Calculations on C4H4ILiO5 (space group P21/c, No. 14) with r²SCAN+rVV10 yield a formation energy of -0.88 eV per atom.
Calculations on SrPdZnSi2 (space group I-4m2, No. 119) with DFT-r2SCAN yield a formation energy of -0.58 eV per atom.
With DFT-r2SCAN, we obtain for SrMgAgZn (space group R3m, No. 160) a formation energy of -0.20 eV per atom.
Calculations on Rb3CrF6 (space group Fm-3m, No. 225) with r²SCAN+U yield a formation energy of -3.09 eV per atom.
Calculations on Ac4RhO7 (space group C2/m, No. 12) with DFT-r2SCAN yield a formation energy of -3.12 eV per atom.
With DFT-r2SCAN, we obtain for Y2WCoSi2C (space group Cm, No. 8) a formation energy of -0.58 eV per atom.
Calculations on V4Zn5 (space group I4/mmm, No. 139) with DFT-r2SCAN yield a formation energy of -0.08 eV per atom.
With DFT-r2SCAN, we obtain for K2ClF6 (space group C2/m, No. 12) a formation energy of -1.69 eV per atom.
Calculations on Ba2Au3Ga (space group Pmm2) with DFT-r2SCAN yield a formation energy of -0.75 eV per atom.
With r²SCAN+rVV10, we obtain for CsCdPuSe3 (space group Cmcm, No. 63) a formation energy of -1.48 eV per atom.
With DFT-r2SCAN, we obtain for Hf2Pt9Ag (space group P4/mmm) a formation energy of -0.79 eV per atom.
Calculations on Mn3Pt (space group I4/mmm, No. 139) with DFT-r2SCAN yield a formation energy of -0.48 eV per atom.
Calculations on K4O(NO2)2 (space group Ccce) with DFT-r2SCAN yield a formation energy of -1.04 eV per atom.
Calculations on Ba2GaGeAs (space group Pmmn, No. 59) with r²SCAN+rVV10 yield a formation energy of -0.91 eV per atom.
With DFT-r2SCAN, we obtain for Rh2SiAs (space group Pmn21, No. 31) a formation energy of -0.71 eV per atom.
Calculations on SrCo2Al5 (space group Immm) with DFT-r2SCAN yield a formation energy of -0.33 eV per atom.